Relaxed structures from a DFT study of randomly placed Mg atoms on Al sites in Al (Fm-3m); 12.0 per 100 lattice sites

They can include metastable forms, forms that only their symmetry keeps from distorting, and reference structures, such as a clean host or a free molecule. Many lattices were held, and may come from another functional. Learned potentials proposed many of the starting structures, and made any amorphous part.

A periodic cell (183 Al and 25 Mg atoms), relaxed in PBEsol with the lattice free:
208
Lattice="4.0935 -10.1767 10.1795 4.0593 -8.1241 -12.1844 14.2514 6.0915 0.0158" pbc="T T T"
Al 6.084 -8.13 -10.164
Al 10.106 -4.057 -10.15
Mg 8.134 -6.116 -10.148
Al 12.199 -6.146 -10.125
Al 14.291 -4.098 -10.105
Al 18.315 -4.087 -10.137
Al 16.276 -2.037 -10.103
Mg 6.101 -10.187 -8.145
Al 10.196 -10.181 -8.103
Al 8.19 -8.161 -8.113
Al 4.017 -8.126 -8.13
Al 12.222 -8.142 -8.095
Al 6.081 -6.105 -8.077
Al 10.189 -6.13 -8.086
Al 14.27 -6.134 -8.079
Al 18.272 -6.137 -8.112
Mg 12.218 -4.084 -8.102
Al 16.277 -4.083 -8.096
Al 8.148 -4.044 -8.071
Al 14.293 -2.014 -8.078
Al 16.272 -0.004 -8.133
Mg 6.107 -12.209 -6.067
Al 10.192 -12.2 -6.081
Al 8.221 -10.178 -6.051
Al 12.217 -10.162 -6.085
Mg 6.097 -8.173 -6.074
Al 14.244 -8.152 -6.078
Al 18.283 -8.155 -6.079
Al 10.217 -8.147 -6.084
Al 4.021 -6.103 -6.103
Al 8.189 -6.103 -6.106
Al 12.23 -6.133 -6.062
Al 16.271 -6.125 -6.066
Al 10.185 -4.083 -6.07
Al 14.284 -4.082 -6.055
Al 6.081 -4.039 -6.113
Al 8.113 -2.037 -6.095
Al 12.245 -2.042 -6.078
Al 16.279 -2.031 -6.067
Al 14.24 -0.014 -6.083
Al 18.241 -4.089 -6.045
Al 10.19 -14.221 -4.059
Al 12.211 -12.173 -4.056
Al 10.231 -10.166 -4.055
Al 8.212 -8.138 -4.054
Al 16.267 -8.147 -4.064
Mg 6.1 -6.107 -4.061
Al 10.216 -6.138 -4.07
Al 14.24 -6.123 -4.061
Al 8.164 -4.08 -4.128
Al 12.261 -4.091 -4.079
Al 4.032 -4.044 -4.058
Al 10.223 -2.074 -4.098
Al 6.057 -2.008 -4.102
Al 14.269 -2.048 -4.051
Al 8.101 0.025 -4.101
Al 12.288 -0.001 -4.059
Al 8.178 -12.225 -4.047
Al 16.247 -12.132 -4.013
Al 6.087 -10.179 -4.006
Al 14.228 -10.149 -4.048
Al 18.302 -10.121 -4.036
Al 4.013 -8.154 -4.017
Al 12.223 -8.145 -4.045
Al 20.367 -8.136 -4.027
Al 18.305 -6.124 -4.029
Al 16.265 -4.072 -4.045
Al 16.265 -0.024 -4.021
Al 14.251 2.029 -4.029
Al 12.222 -14.208 -2.05
Mg 10.221 0.006 -2.061
Al 10.159 -16.266 -2.041
Al 8.159 -14.193 -2.024
Mg 16.295 -14.249 -1.995
Al 6.087 -12.226 -2.006
Al 10.219 -12.197 -2.033
Al 14.204 -12.15 -2.022
Al 18.326 -12.16 -2.026
Mg 8.168 -10.167 -2.004
Al 12.209 -10.156 -2.002
Mg 20.391 -10.165 -1.98
Al 16.274 -10.121 -2.017
Al 14.225 -8.162 -2.005
Al 6.103 -8.135 -2.007
Al 10.229 -8.117 -2.004
Al 18.325 -8.133 -1.989
Al 8.178 -6.16 -1.985
Al 4.013 -6.103 -2.01
Al 12.256 -6.136 -2.01
Mg 16.271 -6.12 -1.996
Al 2.035 -4.061 -2.02
Mg 6.089 -4.076 -1.996
Mg 10.214 -4.104 -2.022
Al 14.233 -4.07 -2.006
Al 18.334 -4.088 -2.003
Al 16.252 -2.06 -2.014
Al 4.037 -2.024 -2.013
Mg 8.11 -2.022 -2.038
Al 12.301 -2.042 -2.026
Al 6.045 -0.018 -2.006
Al 14.275 -0.01 -2.003
Al 12.268 2.024 -2.029
Al 14.29 4.041 -2.018
Al 8.163 -16.284 0.05
Mg 10.19 -14.218 0.036
Al 8.133 -12.187 0.046
Al 12.229 -12.167 0.026
Mg 16.286 -12.163 0.037
Al 6.113 -10.176 0.033
Al 10.209 -10.162 0.041
Al 14.231 -10.132 0.038
Al 18.331 -10.141 0.043
Al 16.284 -8.155 0.049
Mg 4.059 -8.143 0.03
Al 12.221 -8.134 0.034
Al 14.239 -6.113 0.047
Al 4.046 -4.077 0.039
Al 12.268 -4.1 0.05
Al 16.262 -4.079 0.049
Al 2.038 -2.045 0.017
Al 14.27 -2.045 0.04
Al 0.049 -0.009 -0.01
Al 4.049 -0.025 -0.002
Al 12.284 0.017 0.046
Al 16.265 0 0.031
Al 6.088 1.998 -0.015
Al 10.193 1.979 0.047
Al 14.289 2.01 0.023
Mg 12.221 4.057 0.021
Al 8.154 -8.125 0.053
Al 20.373 -8.116 0.067
Al 6.118 -6.116 0.051
Al 10.204 -6.128 0.054
Al 18.347 -6.098 0.051
Al 8.138 -4.118 0.098
Al 6.082 -2.029 0.065
Mg 10.219 -2.031 0.079
Al 8.112 0.017 0.057
Al 6.112 -12.174 2.039
Al 8.153 -10.16 2.042
Al 12.202 -10.152 2.042
Al 10.177 -8.133 2.049
Al 14.266 -8.116 2.036
Al 18.318 -8.127 2.042
Al 16.294 -6.106 2.042
Al 2.045 -4.102 2.025
Al 4.096 -2.047 2.026
Al 8.148 -14.224 2.057
Al 10.189 -12.17 2.071
Al 14.22 -12.197 2.074
Al 16.316 -10.147 2.075
Al 6.133 -8.14 2.066
Al 4.081 -6.09 2.062
Al 8.148 -6.119 2.065
Al 12.226 -6.101 2.053
Al 6.113 -4.083 2.058
Al 10.194 -4.097 2.074
Al 14.264 -4.069 2.059
Al 18.332 -4.092 2.086
Al 8.134 -2.051 2.086
Al 12.257 -2.036 2.081
Al 16.275 -2.038 2.074
Al 6.131 -0.037 2.061
Al 10.196 -0.004 2.096
Al 14.27 -0.021 2.061
Al 12.234 1.989 2.08
Al 4.092 -8.11 4.039
Al 12.214 -8.127 4.032
Al 10.155 -6.087 4.044
Al 14.287 -6.123 4.035
Al 16.297 -4.068 4.046
Al 12.215 -4.048 4.049
Al 8.164 -12.173 4.068
Al 6.137 -10.171 4.06
Al 10.177 -10.176 4.055
Mg 14.281 -10.163 4.102
Al 8.131 -8.149 4.058
Al 16.34 -8.121 4.084
Mg 20.359 -8.139 4.092
Al 6.13 -6.104 4.072
Al 18.32 -6.106 4.074
Al 4.131 -4.095 4.063
Al 8.144 -4.071 4.082
Al 10.183 -2.045 4.075
Al 14.264 -2.013 4.072
Al 12.215 -0.024 4.1
Al 16.304 -0.011 4.067
Al 6.132 -12.203 6.126
Al 8.116 -10.191 6.114
Al 6.152 -8.114 6.098
Mg 10.14 -8.144 6.117
Al 14.303 -8.104 6.099
Al 4.12 -6.123 6.092
Al 8.135 -6.076 6.104
Mg 12.214 -6.09 6.124
Al 16.321 -6.14 6.125
Mg 14.29 -4.051 6.111
Mg 18.338 -4.056 6.109
Al 10.16 -4.044 6.099
Al 12.191 -2.033 6.107
Al 16.306 -1.978 6.115
Al 4.118 -8.106 8.13
Al 6.142 -10.173 8.157
Al 12.213 -8.184 8.175
Al 8.117 -8.138 8.168
Al 14.29 -6.154 8.157
Al 10.137 -6.074 8.162
Al 16.321 -4.07 8.155

A periodic cell (183 Al and 25 Mg atoms), relaxed in PBEsol with the lattice free:
208
Lattice="4.1 -8.137 -12.1917 -12.2216 4.1033 -8.1248 8.1378 12.2184 -4.0933" pbc="T T T"
Al -2.022 4.104 -22.381
Al 0.03 6.098 -22.358
Al -2.063 2.081 -20.371
Al -0.001 4.121 -20.368
Al 2.03 6.137 -20.361
Al -6.07 -1.945 -20.325
Al -4.05 0.045 -20.326
Al -4.055 4.106 -20.339
Al -2.03 6.123 -20.328
Al 6.119 6.135 -20.343
Al 0.027 8.18 -20.324
Al 2.058 4.106 -18.353
Al -4.069 -1.977 -18.27
Al -6.072 0.041 -18.283
Al -2.066 0.01 -18.304
Al -4.053 2.064 -18.299
Mg -0.049 2.071 -18.337
Al 4.139 2.086 -18.317
Al -2.087 4.131 -18.323
Al 6.148 4.086 -18.306
Al -4.06 6.146 -18.302
Mg 4.087 6.142 -18.319
Al 0.004 6.156 -18.339
Al -2.016 8.162 -18.313
Al 2.021 8.201 -18.317
Al 0.018 10.214 -18.316
Al -6.098 -4.034 -18.231
Al -8.091 -1.955 -18.248
Al 0.017 -4.064 -16.264
Al -4.072 -4.018 -16.272
Al -2.057 -2.019 -16.269
Al 2.057 -2.037 -16.28
Al -8.108 0.046 -16.251
Al -4.079 0.024 -16.255
Al -0.053 0.011 -16.256
Al 4.162 0.026 -16.265
Al -6.064 2.039 -16.266
Al 6.143 2.052 -16.269
Al -4.078 4.107 -16.264
Mg -0.042 4.136 -16.253
Al 4.132 4.098 -16.256
Al 8.154 4.089 -16.298
Al 2.036 6.141 -16.294
Al 6.154 6.13 -16.274
Al -6.062 6.16 -16.265
Al -2.073 6.171 -16.273
Al -4.062 8.168 -16.268
Al -0.019 8.168 -16.305
Al 4.087 8.199 -16.294
Al -1.995 10.184 -16.283
Al 2.027 10.23 -16.317
Al -6.088 -1.994 -16.239
Al -2.1 2.052 -16.242
Mg 2.079 2.073 -16.222
Al 6.163 4.059 -14.263
Al 4.105 6.125 -14.287
Al 8.164 6.121 -14.281
Al -2.047 8.178 -14.255
Al 6.105 8.186 -14.297
Al -0.028 10.23 -14.261
Al 0.013 -6.079 -14.225
Al 2.059 -4.098 -14.227
Al -2.024 -4.05 -14.223
Al -4.067 -2.017 -14.234
Mg 0.012 -2.035 -14.225
Mg 4.105 -2.043 -14.215
Al 8.165 -2.027 -14.236
Al -10.098 0.027 -14.223
Al -6.096 0.025 -14.234
Al -2.08 0.027 -14.237
Al 2.062 -0.003 -14.225
Al 6.155 0.016 -14.222
Al -8.111 2.045 -14.215
Al -0.061 2.028 -14.217
Al 4.161 2.047 -14.223
Al 8.156 2.011 -14.242
Al -4.094 2.06 -14.228
Al -6.073 4.104 -14.22
Al -2.098 4.116 -14.23
Mg 10.202 4.073 -14.237
Al 2.073 4.163 -14.236
Al -4.078 6.151 -14.238
Al -0.037 6.166 -14.228
Al -6.089 8.183 -14.229
Mg 2.029 8.187 -14.248
Al -4.043 10.162 -14.222
Al -2.011 12.229 -14.234
Al -2.065 2.054 -12.252
Al -0.038 4.122 -12.277
Al 2.054 -6.06 -12.199
Al 0.029 -4.074 -12.173
Al 4.109 -4.084 -12.166
Al -2.05 -2.015 -12.194
Al 2.062 -2.04 -12.152
Al 6.166 -2.03 -12.178
Al -8.14 0.027 -12.195
Al -4.089 0.001 -12.226
Al -0.012 -0.012 -12.195
Al 4.134 0.004 -12.157
Al 6.148 2.041 -12.204
Al -10.136 2.084 -12.196
Al -6.121 2.055 -12.218
Mg 2.069 2.062 -12.235
Al 8.17 4.044 -12.195
Al -8.105 4.088 -12.212
Al -4.1 4.117 -12.223
Al 4.122 4.076 -12.218
Al 2.081 6.093 -12.233
Mg 6.12 6.1 -12.217
Al 10.228 6.107 -12.192
Al -6.101 6.152 -12.203
Al -2.096 6.158 -12.235
Al -4.087 8.178 -12.202
Al -0.066 8.206 -12.241
Al 4.109 8.2 -12.24
Mg 8.167 8.165 -12.199
Al -6.103 10.184 -12.166
Al -2.052 10.21 -12.207
Al 2.017 10.246 -12.225
Al -4.05 12.23 -12.184
Al -0.02 12.237 -12.214
Al -2.028 14.228 -12.202
Al 2.088 -4.07 -10.157
Al 4.12 -2.06 -10.183
Al -4.057 -1.985 -10.176
Al 0.014 -2.022 -10.181
Al -6.132 -0.009 -10.178
Al -2.032 -0.029 -10.172
Al 2.052 -0.03 -10.164
Al 6.174 0.002 -10.187
Al -8.131 2.037 -10.183
Mg -4.081 2.042 -10.165
Mg -0.017 2.065 -10.182
Al 4.123 2.057 -10.167
Al 6.133 4.042 -10.157
Al -10.152 4.081 -10.19
Al -6.119 4.118 -10.191
Al -2.102 4.131 -10.207
Al 2.123 4.109 -10.156
Al 8.189 6.043 -10.16
Al -4.102 6.149 -10.188
Mg -0.019 6.131 -10.204
Al -8.104 6.165 -10.164
Al -6.116 8.185 -10.173
Al -2.08 8.196 -10.186
Mg 2.049 8.188 -10.203
Al 6.059 8.164 -10.169
Al -4.087 10.212 -10.174
Al -0.031 10.215 -10.19
Al 4.07 10.242 -10.202
Al -2.037 12.235 -10.181
Al 1.995 12.213 -10.182
Al 4.09 6.097 -10.149
Al -0.011 14.253 -10.149
Al 6.11 6.061 -8.162
Mg 8.196 8.125 -8.176
Al -4.132 8.157 -8.187
Al -2.038 10.225 -8.196
Al -0.008 12.218 -8.173
Al -2.035 -2.008 -8.135
Al 2.074 -2.041 -8.14
Al -4.084 -0.018 -8.138
Al 0.022 -0.013 -8.127
Mg 4.124 -0.01 -8.138
Al -6.16 2.025 -8.132
Al -2.033 2.027 -8.114
Al 2.081 2.036 -8.106
Mg -12.176 4.118 -8.128
Mg -8.172 4.101 -8.113
Al -4.113 4.138 -8.144
Mg 0.005 4.096 -8.099
Al 4.106 4.06 -8.123
Al -2.108 6.141 -8.149
Al 2.083 6.13 -8.093
Al -6.12 6.159 -8.13
Al 4.06 8.136 -8.127
Al 0.006 8.179 -8.133
Al 2.039 10.213 -8.133
Mg 6.1 10.226 -8.142
Al 4.038 12.243 -8.129
Al 0.044 -1.982 -6.111
Al -2.012 0.013 -6.117
Al 2.049 -0.011 -6.098
Mg -4.094 2.041 -6.112
Al -0.011 2.012 -6.096
Al 4.138 2.056 -6.1
Al -6.133 4.115 -6.078
Al -2.056 4.104 -6.082
Al 2.08 4.094 -6.096
Al -4.117 6.115 -6.094
Al 0.021 6.135 -6.077
Al 4.073 6.091 -6.097
Mg 6.109 8.107 -6.082
Mg -2.044 8.156 -6.124
Al 2.046 8.159 -6.096
Al 4.031 10.203 -6.09
Al 8.193 10.187 -6.098
Al 6.084 12.259 -6.097
Al -2.024 2.026 -4.051
Mg 2.07 2.046 -4.069
Al -0.012 4.069 -4.106
Al 4.113 4.094 -4.07
Al 2.06 6.102 -4.086
Al 4.049 8.129 -4.051
Al 6.087 10.156 -4.087
Al 0.019 0.012 -4.044
Al -0.002 2.082 -2.039
Al 2.074 4.092 -2.023

A periodic cell (183 Al and 25 Mg atoms), relaxed in PBEsol with the lattice free:
208
Lattice="0.0003 8.1418 12.2093 0.004 -12.2173 8.1425 16.2372 -0.0036 0.0027" pbc="T T T"
Al 4.092 -0.015 0.019
Al 16.221 -0.001 0.01
Al 4.099 -2.037 2.032
Mg 8.123 -2.014 2.043
Mg 12.147 -2 2.02
Al 16.232 -1.993 2.01
Al 2.048 -0.006 2.034
Al 6.082 0.02 2.039
Al 14.209 0.019 2.039
Al 10.141 0.057 2.032
Mg 0.02 -4.037 4.011
Al 2.095 -2.003 4.036
Al 2.076 -6.079 4.051
Al 6.109 -6.094 4.07
Al 10.147 -6.139 4.1
Al 4.082 -4.051 4.061
Al 8.098 -4.09 4.122
Al 12.159 -4.066 4.109
Al 6.073 -2.022 4.087
Al 10.147 -2.006 4.134
Al 14.174 -1.995 4.062
Al 0.003 0.01 4.053
Al 4.081 -0.009 4.063
Al 8.118 0.036 4.091
Al 12.16 0.041 4.1
Al 2.034 1.999 4.095
Al 6.108 2.01 4.095
Al 10.139 2.034 4.082
Al 14.195 2.025 4.078
Al 2.065 -8.18 6.105
Al 6.128 -8.167 6.116
Al 10.137 -8.175 6.099
Al 14.158 -8.2 6.107
Mg 0.021 -6.086 6.128
Al 4.077 -6.091 6.103
Al 8.126 -6.144 6.084
Al 12.141 -6.135 6.126
Al 6.067 -4.053 6.076
Al 10.158 -4.074 6.081
Al 14.133 -4.051 6.149
Al 2.116 -4.049 6.114
Mg 0.007 -2.035 6.119
Al 4.076 -2.022 6.098
Al 8.109 -2.007 6.081
Al 12.169 -2.038 6.097
Al 2.059 -0.007 6.078
Al 6.106 0.006 6.102
Al 10.12 0.028 6.094
Al 14.2 0.032 6.082
Al 4.091 2 6.07
Al 8.122 2.031 6.121
Al 16.211 2.021 6.081
Al 12.164 2.059 6.092
Al 6.134 4.067 6.103
Al 10.131 4.065 6.121
Al 14.2 4.064 6.102
Al 2.063 -10.226 8.149
Al 6.103 -10.213 8.119
Al 10.145 -10.195 8.132
Al 4.075 -8.156 8.083
Al 8.142 -8.186 8.101
Al 12.164 -8.191 8.136
Al 10.161 -6.156 8.082
Al 6.07 -6.124 8.087
Al 14.161 -6.107 8.142
Al 4.09 -4.065 8.121
Mg 8.12 -4.062 8.108
Al 12.142 -4.063 8.123
Al 6.101 -1.999 8.113
Al 10.136 -2.026 8.122
Al 4.101 0.005 8.118
Al 8.126 -0.001 8.13
Mg 12.163 0.018 8.128
Al 16.208 -0.013 8.138
Mg 2.034 2.023 8.13
Al 6.12 2.018 8.14
Al 10.116 2.067 8.135
Al 14.211 2.077 8.109
Mg 4.091 4.076 8.137
Al 8.111 4.074 8.144
Al 12.165 4.074 8.143
Al 16.216 4.106 8.122
Al 14.183 -10.224 8.15
Mg 16.226 -8.182 8.157
Al 2.093 -6.076 8.152
Al 0.007 -4.068 8.189
Al 14.191 -2.055 8.177
Al 2.054 -2.014 8.15
Al 12.158 -2.055 10.149
Al 4.078 -10.242 10.189
Al 8.137 -10.208 10.176
Al 12.175 -10.209 10.188
Al 16.227 -10.237 10.21
Mg 2.082 -8.169 10.191
Mg 6.069 -8.175 10.177
Al 10.151 -8.227 10.178
Al 14.187 -8.191 10.211
Al 4.103 -6.057 10.163
Mg 8.157 -6.132 10.193
Mg 12.143 -6.132 10.188
Al 16.19 -6.088 10.191
Al 2.028 -4.071 10.157
Al 6.099 -4.076 10.208
Al 14.2 -4.088 10.172
Al 10.151 -4.046 10.192
Al 0.011 -2.035 10.157
Mg 4.093 -2.026 10.192
Al 8.098 -2.003 10.178
Al 2.039 -0.013 10.221
Al 6.127 0.037 10.176
Al 10.111 0.026 10.164
Al 14.197 0.01 10.177
Al 4.099 2.02 10.218
Al 8.116 2.041 10.162
Al 12.166 2.065 10.176
Mg 16.228 2.065 10.206
Al 2.042 4.14 10.227
Al 6.121 4.066 10.188
Al 10.132 4.063 10.163
Al 14.188 4.094 10.181
Al 4.107 6.114 10.194
Al 8.112 6.112 10.164
Al 12.17 6.091 10.195
Al 16.209 6.082 10.181
Al 10.124 6.122 12.132
Al 12.169 -8.186 12.237
Al 16.195 -8.18 12.232
Mg 2.031 -6.082 12.237
Al 14.213 -6.123 12.243
Al 4.102 -4.072 12.243
Al 8.11 -4.076 12.243
Al 16.22 -4.077 12.218
Al 2.008 -2.09 12.212
Al 6.143 -2.03 12.24
Mg 10.145 -2.016 12.235
Mg 14.175 -2.05 12.214
Al 4.116 0.026 12.225
Al 8.104 0.032 12.216
Al 12.16 0.044 12.198
Al 16.227 -0.014 12.211
Al 6.108 2.043 12.208
Al 10.127 2.015 12.177
Al 14.18 2.035 12.224
Al 2.073 2.077 12.202
Al 8.101 4.047 12.167
Al 12.173 4.049 12.166
Al 0.003 4.114 12.234
Al 4.094 4.086 12.205
Al 2.046 6.099 12.244
Al 6.096 6.103 12.193
Al 14.215 6.12 12.181
Al 4.096 -8.175 12.285
Al 8.144 -8.186 12.267
Al 6.101 -6.097 12.273
Al 10.141 -6.131 12.28
Al 12.163 -4.113 12.26
Al 2.006 -8.16 14.214
Al 12.17 -6.16 14.245
Al 4.104 -2.085 14.227
Mg 2.038 -0.011 14.227
Al 6.119 -0.003 14.233
Al 14.207 -0.015 14.246
Al 0.006 2.038 14.175
Al 8.094 2.021 14.245
Al 12.158 2.005 14.219
Al 4.102 2.081 14.231
Mg 10.134 4.032 14.244
Al 2.082 4.086 14.209
Al 6.099 4.062 14.245
Al 14.179 4.078 14.181
Al 4.101 -6.086 14.258
Al 8.124 -6.125 14.264
Al 16.21 -6.117 14.259
Al 2.029 -4.055 14.287
Al 6.125 -4.075 14.268
Al 10.113 -4.107 14.273
Al 14.218 -4.11 14.264
Al 16.23 -2.08 14.272
Al 8.106 -2.039 14.278
Al 12.164 -2.013 14.285
Al 10.125 0.029 14.271
Al 2.014 -6.114 16.242
Al 6.133 -6.09 16.28
Al 10.123 -6.138 16.287
Al 14.21 -6.139 16.293
Al 4.1 -4.077 16.274
Al 8.132 -4.085 16.291
Mg 12.168 -4.093 16.296
Al 16.207 -4.096 16.281
Al 2.025 -2.069 16.29
Al 6.129 -2.072 16.288
Al 10.116 -2.03 16.279
Al 14.21 -2.036 16.282
Al 0.003 -0.043 16.29
Mg 4.1 -0.017 16.287
Al 8.106 -0.012 16.282
Al 12.145 -0.028 16.286
Mg 14.173 2.011 16.262
Mg 2.034 -4.106 18.314
Al 6.111 -4.081 18.311
Al 10.118 -4.071 18.32
Al 14.229 -4.086 18.332
Al 4.102 -2.061 18.335
Al 8.124 -2.052 18.309
Al 16.22 -2.059 18.296
Al 12.158 -2.036 18.33
Al 8.119 -4.056 20.325
Al 12.172 -4.052 20.312
